DFT results

HSE06 + SOC run on germanium difluoride (P212121), free holes finished: thermopower S with 1e+18 carriers/cm³ at 900 K = 736 μV K⁻¹, thermopower S with 1e+19 carriers/cm³ at 900 K = 538 μV K⁻¹, thermopower S with 1e+20 carriers/cm³ at 900 K = 342 μV K⁻¹, thermopower S with 1e+21 carriers/cm³ at 900 K = 161 μV K⁻¹
HSE06 + SOC run on PdAu2F6 (P-1), free holes (remark: The holes are so heavy that they may hop rather than move in bands, which the calculation assumes) finished: thermopower S with 1e+18 carriers/cm³ at 900 K = 825 μV K⁻¹, thermopower S with 1e+19 carriers/cm³ at 900 K = 627 μV K⁻¹, thermopower S with 1e+20 carriers/cm³ at 900 K = 429 μV K⁻¹, thermopower S with 1e+21 carriers/cm³ at 900 K = 228 μV K⁻¹
HSE06 + SOC run on AuGeAs (C2), electrons in the conduction band finished: thermopower S with 1e+18 carriers/cm³ at 900 K = -35 μV K⁻¹, thermopower S with 1e+19 carriers/cm³ at 900 K = -308 μV K⁻¹, thermopower S with 1e+20 carriers/cm³ at 900 K = -256 μV K⁻¹, thermopower S with 1e+21 carriers/cm³ at 900 K = -114 μV K⁻¹
HSE06 + SOC run on AsSeS (P21), electrons in the conduction band finished: thermopower S with 1e+18 carriers/cm³ at 900 K = -720 μV K⁻¹, thermopower S with 1e+19 carriers/cm³ at 900 K = -522 μV K⁻¹, thermopower S with 1e+20 carriers/cm³ at 900 K = -325 μV K⁻¹, thermopower S with 1e+21 carriers/cm³ at 900 K = -140 μV K⁻¹
HSE06 + SOC run on YSi3N5 (P212121), electrons in the conduction band finished: thermopower S with 1e+18 carriers/cm³ at 900 K = -807 μV K⁻¹, thermopower S with 1e+19 carriers/cm³ at 900 K = -608 μV K⁻¹, thermopower S with 1e+20 carriers/cm³ at 900 K = -410 μV K⁻¹, thermopower S with 1e+21 carriers/cm³ at 900 K = -213 μV K⁻¹
HSE06 + SOC run on Ag2HgSiS4 (Pmn21), electrons in the conduction band finished: thermopower S with 1e+18 carriers/cm³ at 900 K = -451 μV K⁻¹, thermopower S with 1e+19 carriers/cm³ at 900 K = -258 μV K⁻¹, thermopower S with 1e+20 carriers/cm³ at 900 K = -102 μV K⁻¹
r²SCAN + SOC run on TlDyTe2 (R-3m), free holes (remark: The undoped crystal's own electrons and holes change the coefficient by 10 μV/K or more up to 10¹⁸ per cm³ at 900 K, and the second set's often at heavier doping and lower temperature too. Those values hang on the gap, and on giving electrons and holes the same relaxation time. r2SCAN usually makes a gap too narrow. In the DFT code and without spin-orbit coupling, HSE06 gives these bands a gap of 0.95 eV) finished: thermopower S with 1e+18 carriers/cm³ at 900 K = 220 μV K⁻¹, thermopower S with 1e+19 carriers/cm³ at 900 K = 240 μV K⁻¹, thermopower S with 1e+20 carriers/cm³ at 900 K = 100 μV K⁻¹
HSE06 run on cubic praseodymium aluminate, electrons in the conduction band finished: thermopower S with 1e+18 carriers/cm³ at 900 K = -580 μV K⁻¹, thermopower S with 1e+19 carriers/cm³ at 900 K = -382 μV K⁻¹, thermopower S with 1e+20 carriers/cm³ at 900 K = -194 μV K⁻¹, thermopower S with 1e+21 carriers/cm³ at 900 K = -61 μV K⁻¹
HSE06 + SOC run on LiTaO2 (P63/mmc), electrons in the conduction band finished: thermopower S with 1e+18 carriers/cm³ at 900 K = -787 μV K⁻¹, thermopower S with 1e+19 carriers/cm³ at 900 K = -589 μV K⁻¹, thermopower S with 1e+20 carriers/cm³ at 900 K = -392 μV K⁻¹, thermopower S with 1e+21 carriers/cm³ at 900 K = -202 μV K⁻¹
r²SCAN + SOC run on Sr3P4 (Fdd2), free holes (remark: The undoped crystal's own electrons and holes change the coefficient by 10 μV/K or more up to 10¹⁸ per cm³ at 900 K, and the second set's often at heavier doping and lower temperature too. Those values hang on the gap, and on giving electrons and holes the same relaxation time. r2SCAN usually makes a gap too narrow. HSE06 gives these bands a gap of 1.49 eV) finished: thermopower S with 1e+18 carriers/cm³ at 900 K = 287 μV K⁻¹, thermopower S with 1e+19 carriers/cm³ at 900 K = 563 μV K⁻¹, thermopower S with 1e+20 carriers/cm³ at 900 K = 374 μV K⁻¹, thermopower S with 1e+21 carriers/cm³ at 900 K = 174 μV K⁻¹
r²SCAN + SOC run on 2H-LiNbS2, free holes (remark: The undoped crystal's own electrons and holes change the coefficient by 10 μV/K or more up to 10¹⁸ per cm³ at 900 K, and the second set's often at heavier doping and lower temperature too. Those values hang on the gap, and on giving electrons and holes the same relaxation time. r2SCAN usually makes a gap too narrow. HSE06 gives these bands a gap of 1.13 eV) finished: thermopower S with 1e+18 carriers/cm³ at 900 K = 258 μV K⁻¹, thermopower S with 1e+19 carriers/cm³ at 900 K = 366 μV K⁻¹, thermopower S with 1e+20 carriers/cm³ at 900 K = 192 μV K⁻¹, thermopower S with 1e+21 carriers/cm³ at 900 K = 92 μV K⁻¹
HSE06 + SOC run on Y2Ti4O11 (C2/c), electrons (remark: The electrons are so heavy that they may hop rather than move in bands, which the calculation assumes) finished: thermopower S with 1e+18 carriers/cm³ at 900 K = -827 μV K⁻¹, thermopower S with 1e+19 carriers/cm³ at 900 K = -629 μV K⁻¹, thermopower S with 1e+20 carriers/cm³ at 900 K = -431 μV K⁻¹, thermopower S with 1e+21 carriers/cm³ at 900 K = -232 μV K⁻¹
HSE06 + SOC run on Ta3Ru5B2 (P4/mbm), holes finished: thermopower S with 1e+18 carriers/cm³ at 900 K = -10 μV K⁻¹, thermopower S with 1e+19 carriers/cm³ at 900 K = -10 μV K⁻¹, thermopower S with 1e+20 carriers/cm³ at 900 K = -10 μV K⁻¹, thermopower S with 1e+21 carriers/cm³ at 900 K = -7 μV K⁻¹
HSE06 + SOC run on SrV2O2F8 (C2/m), electrons in the conduction band (remark: The electrons are so heavy that they may hop rather than move in bands, which the calculation assumes) finished: thermopower S with 1e+18 carriers/cm³ at 900 K = -848 μV K⁻¹, thermopower S with 1e+19 carriers/cm³ at 900 K = -650 μV K⁻¹, thermopower S with 1e+20 carriers/cm³ at 900 K = -451 μV K⁻¹, thermopower S with 1e+21 carriers/cm³ at 900 K = -250 μV K⁻¹
HSE06 + SOC run on CdCN3H6I3 (Cc), holes finished: thermopower S with 1e+18 carriers/cm³ at 900 K = 723 μV K⁻¹, thermopower S with 1e+19 carriers/cm³ at 900 K = 524 μV K⁻¹, thermopower S with 1e+20 carriers/cm³ at 900 K = 327 μV K⁻¹, thermopower S with 1e+21 carriers/cm³ at 900 K = 131 μV K⁻¹
HSE06 + SOC run on CaSO4·2H2O gypsum, electrons in the conduction band finished: thermopower S with 1e+18 carriers/cm³ at 900 K = -557 μV K⁻¹, thermopower S with 1e+19 carriers/cm³ at 900 K = -360 μV K⁻¹, thermopower S with 1e+20 carriers/cm³ at 900 K = -174 μV K⁻¹
r²SCAN + SOC run on AgHgPS4 (Pc), free holes finished: thermopower S with 1e+18 carriers/cm³ at 900 K = 707 μV K⁻¹, thermopower S with 1e+19 carriers/cm³ at 900 K = 509 μV K⁻¹, thermopower S with 1e+20 carriers/cm³ at 900 K = 316 μV K⁻¹, thermopower S with 1e+21 carriers/cm³ at 900 K = 147 μV K⁻¹
r²SCAN + SOC run on cadmium pyrovanadate (C2/m), free holes finished: thermopower S with 1e+18 carriers/cm³ at 900 K = 818 μV K⁻¹, thermopower S with 1e+19 carriers/cm³ at 900 K = 619 μV K⁻¹, thermopower S with 1e+20 carriers/cm³ at 900 K = 422 μV K⁻¹, thermopower S with 1e+21 carriers/cm³ at 900 K = 230 μV K⁻¹
HSE06 + SOC run on BeSiAsP (I212121), electrons finished: thermopower S with 1e+18 carriers/cm³ at 900 K = -559 μV K⁻¹, thermopower S with 1e+19 carriers/cm³ at 900 K = -365 μV K⁻¹, thermopower S with 1e+20 carriers/cm³ at 900 K = -197 μV K⁻¹, thermopower S with 1e+21 carriers/cm³ at 900 K = -95 μV K⁻¹
r²SCAN + SOC run on Ba2NdBiO6 (C2/m), electrons finished: thermopower S with 1e+18 carriers/cm³ at 900 K = -594 μV K⁻¹, thermopower S with 1e+19 carriers/cm³ at 900 K = -398 μV K⁻¹, thermopower S with 1e+20 carriers/cm³ at 900 K = -223 μV K⁻¹, thermopower S with 1e+21 carriers/cm³ at 900 K = -93 μV K⁻¹
r²SCAN + SOC run on Bi2GeS4 (R-3m), free holes (remark: The undoped crystal's own electrons and holes change the coefficient by 10 μV/K or more up to 10¹⁸ per cm³ at 600 K and up to 10¹⁹ at 900 K, and the second set's often at heavier doping and lower temperature too. Those values hang on the gap, and on giving electrons and holes the same relaxation time. r2SCAN usually makes a gap too narrow. HSE06 gives these bands a gap of 0.73 eV) finished: thermopower S with 1e+18 carriers/cm³ at 900 K = 37 μV K⁻¹, thermopower S with 1e+19 carriers/cm³ at 900 K = 267 μV K⁻¹, thermopower S with 1e+20 carriers/cm³ at 900 K = 355 μV K⁻¹, thermopower S with 1e+21 carriers/cm³ at 900 K = 173 μV K⁻¹
r²SCAN + SOC run on CsZn2(BO3)Cl2 (R32), electrons finished: thermopower S with 1e+18 carriers/cm³ at 900 K = -545 μV K⁻¹, thermopower S with 1e+19 carriers/cm³ at 900 K = -348 μV K⁻¹, thermopower S with 1e+20 carriers/cm³ at 900 K = -163 μV K⁻¹
r²SCAN + SOC run on Li8PtO6 (R-3), electrons in the conduction band finished: thermopower S with 1e+18 carriers/cm³ at 900 K = -830 μV K⁻¹, thermopower S with 1e+19 carriers/cm³ at 900 K = -631 μV K⁻¹, thermopower S with 1e+20 carriers/cm³ at 900 K = -433 μV K⁻¹, thermopower S with 1e+21 carriers/cm³ at 900 K = -233 μV K⁻¹
r²SCAN + SOC run on Ca2Zr3O8 (C2/m), electrons in the conduction band finished: thermopower S with 1e+18 carriers/cm³ at 900 K = -691 μV K⁻¹, thermopower S with 1e+19 carriers/cm³ at 900 K = -493 μV K⁻¹, thermopower S with 1e+20 carriers/cm³ at 900 K = -299 μV K⁻¹, thermopower S with 1e+21 carriers/cm³ at 900 K = -132 μV K⁻¹
HSE06 + SOC run on pre-perovskite PbTiO3 (I4/m), holes finished: thermopower S with 1e+18 carriers/cm³ at 900 K = 747 μV K⁻¹, thermopower S with 1e+19 carriers/cm³ at 900 K = 549 μV K⁻¹, thermopower S with 1e+20 carriers/cm³ at 900 K = 356 μV K⁻¹, thermopower S with 1e+21 carriers/cm³ at 900 K = 188 μV K⁻¹
r²SCAN + SOC run on SrMgBiF (P4/nmm), free holes (remark: The undoped crystal's own electrons and holes change the coefficient by 10 μV/K or more up to 10¹⁸ per cm³ at 900 K, and the second set's often at heavier doping and lower temperature too. Those values hang on the gap, and on giving electrons and holes the same relaxation time. r2SCAN usually makes a gap too narrow. HSE06 gives these bands a gap of 0.78 eV) finished: thermopower S with 1e+18 carriers/cm³ at 900 K = 306 μV K⁻¹, thermopower S with 1e+19 carriers/cm³ at 900 K = 404 μV K⁻¹, thermopower S with 1e+20 carriers/cm³ at 900 K = 228 μV K⁻¹, thermopower S with 1e+21 carriers/cm³ at 900 K = 108 μV K⁻¹
r²SCAN + SOC run on Ba4Nb2O9 (P-3m1), holes finished: thermopower S with 1e+18 carriers/cm³ at 900 K = 847 μV K⁻¹, thermopower S with 1e+19 carriers/cm³ at 900 K = 649 μV K⁻¹, thermopower S with 1e+20 carriers/cm³ at 900 K = 451 μV K⁻¹, thermopower S with 1e+21 carriers/cm³ at 900 K = 255 μV K⁻¹
r²SCAN + SOC run on CaGaTaO5 (C2/c), free holes finished: thermopower S with 1e+18 carriers/cm³ at 900 K = 814 μV K⁻¹, thermopower S with 1e+19 carriers/cm³ at 900 K = 616 μV K⁻¹, thermopower S with 1e+20 carriers/cm³ at 900 K = 418 μV K⁻¹, thermopower S with 1e+21 carriers/cm³ at 900 K = 222 μV K⁻¹
r²SCAN + SOC run on cubic GeTe (Fm-3m), holes (remark: The undoped crystal's own electrons and holes change the coefficient by 10 μV/K or more up to 10¹⁸ per cm³ at 300 K, up to 10¹⁹ at 600 K and up to 10²⁰ at 900 K, and the second set's often at heavier doping and lower temperature too. Those values hang on the gap, and on giving electrons and holes the same relaxation time. r2SCAN can close a real gap. HSE06 gives these bands a gap of 0.29 eV) finished: thermopower S with 1e+18 carriers/cm³ at 900 K = 43 μV K⁻¹, thermopower S with 1e+19 carriers/cm³ at 900 K = 64 μV K⁻¹, thermopower S with 1e+20 carriers/cm³ at 900 K = 174 μV K⁻¹, thermopower S with 1e+21 carriers/cm³ at 900 K = 109 μV K⁻¹
HSE06 + SOC run on Y3AlO6 (R-3), electrons in the conduction band finished: thermopower S with 1e+18 carriers/cm³ at 900 K = -794 μV K⁻¹, thermopower S with 1e+19 carriers/cm³ at 900 K = -596 μV K⁻¹, thermopower S with 1e+20 carriers/cm³ at 900 K = -398 μV K⁻¹, thermopower S with 1e+21 carriers/cm³ at 900 K = -200 μV K⁻¹
r²SCAN + SOC run on GaPO3S (P1), electrons finished: thermopower S with 1e+18 carriers/cm³ at 900 K = -552 μV K⁻¹, thermopower S with 1e+19 carriers/cm³ at 900 K = -355 μV K⁻¹, thermopower S with 1e+20 carriers/cm³ at 900 K = -171 μV K⁻¹
HSE06 + SOC run on Ca2N2F (C2/c), holes finished: thermopower S with 1e+18 carriers/cm³ at 900 K = 2 μV K⁻¹, thermopower S with 1e+19 carriers/cm³ at 900 K = 2 μV K⁻¹, thermopower S with 1e+20 carriers/cm³ at 900 K = 1 μV K⁻¹, thermopower S with 1e+21 carriers/cm³ at 900 K = -1 μV K⁻¹